DFT results

formula	system	functional	remark	result
monolayer PtSSe on monolayer GaS, Se-Pt-S from the bottom, in AbbA AcB stacking	stacking listed bottom to top, anions in uppercase, layers strained to a common in-plane lattice constant	DFT-LDA	not checked against measurements	energy difference from the AbbA BaC stacking order 57.09 meV per unit cell; interlayer separation measured between the facing planes of atoms 3.728 Å; potential step (top vacuum minus bottom vacuum) -744.5 mV
antiparallel bilayer of CdI2-type ZnCl2 on GaS with its upper layer shifted 1/6 of the cell's long diagonal from AbbA AcB stacking	notation read upward, anions as capital letters, coherently strained to a shared lattice, AbbA-BaC at 1/3	r2SCAN+rVV10	not checked against measurements	energy difference from the AbbA BaC stacking order 33.86 meV per unit cell; interlayer separation measured between the facing planes of atoms 3.484 Å; potential step (top vacuum minus bottom vacuum) 44.3 mV
an antiparallel bilayer of MgBr2 on GaSe in AbbA CbA stacking	sites lettered from the bottom, anions in capitals, strained to a common lattice	r2SCAN+rVV10	not checked against measurements	energy difference from the AbbA BaC stacking order 0.42 meV per unit cell; interlayer separation measured between the facing planes of atoms 3.323 Å; potential step (top vacuum minus bottom vacuum) 114.4 mV; rigid-layer shear mode frequency 13.6 1/cm; rigid-layer compressional mode frequency 27.0 1/cm; sheet density of electrons donated by the lower layer to the upper layer -2.79 ×10¹² cm⁻²
a bilayer of SnSSe (S-Sn-Se from the bottom) on GaSe midway between AbbA BaC and AbbA CbA stacking	sites lettered from the bottom, anions in capitals, strained to a common lattice	r2SCAN+rVV10	not checked against measurements	energy difference from the AbbA BaC stacking order 15.32 meV per unit cell; interlayer separation measured between the facing planes of atoms 3.277 Å; potential step (top vacuum minus bottom vacuum) 231.6 mV